HSE run on α-lithium ditellurite finished: calculated band gap = 4.6 eV
r2SCAN+rVV10 run on rhombohedral Bi3S4 (R-3m, #166) finished: formation energy = -0.3 eV/atom
r²SCAN run on trigonal Ti6GaC5Sb (P3m1, #156) finished: volume = 12 Å³/atom
r2SCAN+U+rVV10 run on Fe2Cr3O12 (Pbcn), (100) surface finished: surface energy = 0.5 J/m2